DFT results

* Cu (space group Fm-3m), solute element Mg at the (111)-oriented free surface, surface: unreconstructed (557), step type: A, terrace width: 12.4 Å, step length per Mg: 7.6 Å, substitution site: step-edge Cu: DFT (PBEsol) Δz above the unrelaxed step-edge atoms 0.16 angstrom, lateral distance from the unrelaxed step edge (positive towards the lower terrace) 0.16 angstrom, shortest magnesium-copper distance 2.61 angstrom
* Ru (space group P6_3/mmc), P adatom on the (0001) surface, unreconstructed, stepped (01-19) surface, average terrace width 10.5 Å, A and B steps alternating, at the close-packed B step (triangular microfacet), P adsorbed at the step at one per 8.1 Å of step, bonded to 1 step-foot Ru, 2 terrace Ru and 2 upper-edge Ru: DFT (PBEsol) Δz above the unrelaxed step-edge atoms -0.37 angstrom, lateral distance from the unrelaxed step edge (positive towards the lower terrace) 2.08 angstrom, shortest phosphorus-ruthenium distance 2.29 angstrom
* Mo (space group Im-3m), Br adatom on the (110) surface, step-site Br bonded to 2 edge plus 1 terrace Mo neighbors, non-reconstructed (5 4 -1) slab, steps ∥ [1-11], 11.5 Å terraces, 8.1 Å of step per adsorbate: DFT (PBEsol) Δz above the unrelaxed step-edge atoms 1.96 angstrom, lateral distance from the unrelaxed step edge (positive towards the lower terrace) -0.75 angstrom, shortest bromine-molybdenum distance 2.60 angstrom
* Co (space group Fm-3m), adsorbed atomic O on the (111) surface, unreconstructed, with the B step (close-packed, with a triangular microfacet), on the vicinal (332) surface with terraces 11.3 Å wide, one O per 7.3 Å of step, with O at the step, bonded to 1 Co of the step's edge: DFT (PBEsol) Δz above the unrelaxed step-edge atoms 1.39 angstrom, lateral distance from the unrelaxed step edge (positive towards the lower terrace) 0.78 angstrom, shortest oxygen-cobalt distance 1.61 angstrom